Calculated properties

## tetragonal SrWO4 (strontium tungstate) (I41/amd)
HSE06 results
calculated min. direct gap: 6.15 eV

## orthorhombic Ni2O3 (nickel(III) oxide) (Fddd)
r2SCAN+U results
volume: 9.9 Å³ per atom

## orthorhombic AlAsO4 (aluminum arsenate) (Cmmm), temperature: 300, grain: 20
r²SCAN results
lattice thermal conductivity along the most conductive direction at room temperature (BTE, r2SCAN): 69.14 W/(m·K)
mean κ_lat at room temperature with no phonon–isotope scattering (r2SCAN phonon BTE): 49.05 W/(m·K)
four-phonon (4ph) share of scattering among the phonons responsible for heat transport at room temperature from the Peierls–Boltzmann equation in r2SCAN: 3.4 %
Λ50 at room temperature (phonon BTE, r2SCAN): 67.4 nm
κph,a (300 K, r2SCAN BTE): 25.67 W/(m·K)
lattice thermal conductivity along the b axis at room temperature (BTE, r2SCAN): 52.04 W/(m·K)

## cubic Lu2ZnS4 (lutetium zinc sulfide) (Fd-3m)
r2SCAN+rVV10 results
K0: 79 GPa

## orthorhombic WSi2 (tungsten disilicide) (F222), NSP calculation
r²SCAN results
heat of formation: -0.28 eV/atom
lab value: WSi2 (tetragonal, I4/mmm): formation enthalpy -92.9 kJ/mol

## RhTe2 (Pnma)
PBEsol, from the Fermi surface results
average Drude plasma frequency: 2.33 eV

## CaZn2Si4As6 (P3)
r²SCAN results
volume: 24.4 Å³ per atom

## rhombohedral NaScTi2O6 (sodium scandium titanium oxide) (R3)
r²SCAN results
volume: 11.1 Å³ per atom

## monoclinic Y17Bi3HF59 (Pm)
r²SCAN results
G-modulus: 48 GPa
tensile modulus: 124 GPa

## orthorhombic GeSiB6 (Imma)
HSE06 results
magnetic moment per atom: 0.00 μB/atom

## trigonal Ti3Nb2C3N2(01-13) slab (P-3m1)
r²SCAN results
E_vac − EF: 3.93 eV

## Y2GeO5 (Pnma), temperature: 300
Boltzmann equation in PET-MAD, on a structure that the potential relaxed and DFT didn't results
average κL at room temperature (MLIP, BTE): 7.51 W/(m·K)
MLIP-BTE lattice thermal conductivity κL in the best-conducting direction at room temperature: 10.69 W/(m·K)
lowest directional lattice thermal conductivity at room temperature from the Boltzmann transport equation with a machine-learning interatomic potential: 5.73 W/(m·K)
highest-to-lowest directional ratio of lattice thermal conductivity κl at room temperature obtained by solving the BTE with a machine learning potential (MLP): 1.87
mean phonon thermal conductivity κph at room temperature for isotopically pure material (Boltzmann transport, machine-learned force field): 7.53 W/(m·K)
average fractional linewidth Γ/ω at room temperature from the phonon BTE with an ML potential: 2.09 %

## triclinic LiLa3Y3Al3Se14(100) slab (P1)
r2SCAN+rVV10 results
surface energy γ: 0.74 J/m2

## cubic Ti4C3O (Pm-3m)
r²SCAN results
r2SCAN resistivity of a square wire of width 8 nm at room temperature: 30.4 μΩ cm

## rhombohedral BiSnTe2 (bismuth tin telluride) (R-3m)
r2SCAN+rVV10 results
magnetic moment per atom: 0.00 μB/atom

## triclinic KIr3Te8 (potassium iridium telluride) (P-1)
HSE06 results
calculated band gap: 0.44 eV

## tetragonal RbB2AsO6(001) slab (I-42d)
r²SCAN results
surface energy γ: 0.18 J/m2

## trigonal YScBe2B2 (yttrium scandium beryllium boride) (P-3m1)
r²SCAN results
magnetic moment per atom: 0.00 μB/atom

## monoclinic NaAg3Ni2O6 (sodium silver nickel oxide) (C2/m), temperature: 300
Boltzmann equation in PET-MAD, on a structure that the potential relaxed and DFT didn't results
ratio of coherences' conductivity κC to total lattice thermal conductivity at room temperature (Boltzmann equation, machine-learned force field): 2.29 %
four-phonon scattering rate normalized to the total rate for heat-carrying phonons at room temperature (BTE with MLP force constants): 11.8 %
thermal-conductivity-weighted median phonon mean free path at room temperature from the BTE with a machine-learning interatomic potential: 25.4 nm
BTE-calculated a-axis lattice thermal conductivity κL at room temperature using a machine learning potential (MLP): 10.71 W/(m·K)
lattice thermal conductivity along the b axis at room temperature from the Boltzmann transport equation with a machine-learning potential: 10.14 W/(m·K)
lattice contribution to the c-axis thermal conductivity at room temperature from Boltzmann transport theory with a machine learning potential (MLP): 17.83 W/(m·K)

## orthorhombic SrCu2Ge2O7 (Pnma)
r2SCAN+U results
magnetic moment per atom: 0.00 μB/atom

## cubic RhPdP (rhodium palladium phosphide) (F-43m)
GGA-PBEsol results
heat of formation: -0.64 eV/atom

## monoclinic W6O15N (Pm), wavelength: 555, thickness: 200
r²SCAN results
ΔR between polarizations at 555 nm: 9 points

## monoclinic CaY3O2N2 (C2/m)
r²SCAN results
G-modulus: 108 GPa
tensile modulus: 263 GPa

## orthorhombic Lu2HfO5 (lutetium hafnium oxide) (Cmcm)
PBE0 results
calculated min. direct gap: 6.58 eV
D_calc: 8.47 g cm⁻³
decomposition energy ΔEd (compound minus competing phases): 22 meV atom⁻¹